First-principles data

DFT-LDA run on Cd2AsCl (space group R3m) finished: volume = 27.2 Å³ per atom
GFN1-xTB (tight binding) run on Ti5VC6 (space group C2/m) finished: volume = 9.4 Å³ per atom
PBE+D3(BJ) run on Hf3V2S2Se8 (space group P3m1), +2.4% uniaxial strain along [1-100] finished: mean transverse strain = -0.517 %
DFT (PBE) run on LiZn (space group Pm-3m) finished: bulk modulus = 35 GPa
r2SCAN meta-GGA run on KLaHf2O6 (space group Pmm2) finished: lattice constant a = 4.091 Å, lattice constant b = 8.268 Å, lattice constant c = 4.108 Å, density = 7.540 g/cm³, mean distance to the nearest neighbour = 2.187 Å
DFT (PBE) run on α-Ga2O3 (space group R-3c), -1.5% biaxial strain in the (11-20) plane finished: energy relative to the unstrained cell = 5.304 meV/atom, mean in-plane stress, positive in tension = -5.449 GPa
PET-OMat-S (machine-learned potential) run on TlGaAs2 (space group P4/mmm) finished: elastic constant C11 = 71.50 GPa, elastic constant C12 = 71.86 GPa, elastic constant C13 = 21.68 GPa, elastic constant C33 = 96.41 GPa, elastic constant C44 = 4.63 GPa
optB88-vdW run on NbMoSe4 (space group P-6m2) finished: volume = 22.4 Å³ per atom
r2SCAN meta-GGA run on CaMnAsBi (space group I4/mmm) finished: largest spin moment on one atom = 3.909 μB
DFT (PBE) run on K6O2BrI (space group P4/mmm) (remark: without LO-TO splitting) finished: highest zone-center phonon frequency = 297 cm⁻¹
HSE06 hybrid DFT run on ScGaN2 (space group P3m1), on the lattice of InGaN2 finished: computed band gap = 2.98 eV
PBE+D3(BJ) run on Hf2SSe3 (space group P-3m1), P-3m1 order with 25% unlike pairs finished: formation energy = -1.43 eV per atom
DFT-LDA run on HfZrNi2Sn2 (space group R3m), -2% uniaxial strain along [0001] finished: mean transverse strain = 0.561 %
HSEsol run on GeSc2Se2Te2, two-dimensional crystal (remark: doubtful) finished: ionization potential = 6.14 eV
DFT-LDA run on Ba2ZrTiO6 (space group Fm-3m) finished: volume = 13.2 Å³ per atom
DFT (PBE) run on cubic Laves phase TiCo2 finished: density = 7.446 g/cm³, mean distance to the nearest neighbour = 2.491 Å, lattice constant a = 6.662 Å, mean distance from the Ti site to its 16 nearest neighbours = 2.793 Å [experiment: a = 6.74 Å (C15)]
TPSS run on HfB (space group Fm-3m), on the lattice of HfC finished: density of states within about 0.2 eV of the Fermi level = 0.484 states/eV per atom, mean Fermi velocity = 7.386 10⁵ m/s
DFT (PBEsol) run on Cs2InBiF6 (space group Fm-3m) finished: hole mass (harmonic mean over directions) = 0.301 m_e
DFT (PBEsol) run on AgIn (space group P4/mmm), +1% biaxial strain in the (100) plane finished: volume = 19.8 Å³ per atom
r2SCAN meta-GGA run on MgY (space group P-6m2) finished: bulk modulus = 35 GPa [experiment: MgY (Pm-3m): bulk modulus = 42 GPa (Voigt average from measured stiffnesses)]
r2SCAN+rVV10 run on In2SeS (space group P-6m2), -2% biaxial strain in the (0001) plane finished: computed band gap = 1.34 eV
DFT (PBE) run on Ta5AlC6 (space group Pmmm) finished: density = 12.61 g/cm³, mean distance to the nearest neighbour = 2.210 Å, lattice constant a = 3.144 Å, lattice constant b = 4.459 Å, lattice constant c = 9.432 Å, mean distance from the Al site to its 6 nearest neighbours = 2.198 Å
DFT (PBEsol) run on K6TaNbSe8 (space group R3) finished: mean electron effective mass = 1.09 electron masses
DFT (PBEsol) run on Pd2CoNiGe2Si2 (space group Pm) finished: formation energy = -0.46 eV per atom